Calculated properties

We ran r2SCAN+SOC on Hf2TaRu (P4/mmm) and found that its average volume per atom is 18 Å³ per atom.

We ran PBEsol on Al3B2P4As (Cm) and found that its ΔE_f is -0.3 eV per atom.

When the (110) face of Ti4VPd3 (P4/mmm) (slab thickness = 10.2 Å) is calculated with r2SCAN (remark: doubtful), the γ_surf is 1.8 J m-2.

When Sn6SiO8 (F-43m) is calculated with SevenNet-0 (machine-learned potential), the bulk modulus B_0 is 25 GPa.

We ran LDA on the (100) face of MgLaGa2Al (I-4m2) (slab thickness = 10.8 Å) (remark: doubtful: it includes the strain energy of another functional's geometry) and found that its γ_surf is 1.2 J m-2.

When Sr3ScTa2O9 (P-3m1) is calculated with LDA, the average DOS within approximately ±0.4 eV of the Fermi level is 0.181 states/eV per atom.

We ran MACE-MPA-0 (machine-learned potential) on TaRuCuPt3 (R3m) and found that its ΔE_f is -0.1 eV per atom.

We ran PBEsol on the (100) face of RuIr2Co (I4/mmm) (slab thickness = 3.7 Å) and found that its work function Φ is 5.4 eV.